Calculated properties

According to r²SCAN, CdZn3O4 (space group P-4m2) has a minimum optical phonon frequency ω$_{min}$ at the Γ point (imaginary modes negative) of 64.32 1/cm, a κ$_l$,avg (300 K) of 15.62 W/m-K, a κ$_L$ (⊥ c, 300 K) of 19.12 W/m-K and an isotropic average of the lattice thermal conductivity tensor at room temperature in the absence of isotopic disorder of 16.62 W/m-K.

At the PET-MAD-S 1.6 (machine-learned potential) level, CuMgP (space group P4/nmm, No. 129) shows a minimum optical phonon frequency ω$_{min}$ at the Γ point (imaginary modes negative) of 112.9 1/cm.